[DFT-PBEsol] K3VO4 (I-42m) (remark: doubtful): hole effective mass (harmonic mean over directions) = 5.388 mₑ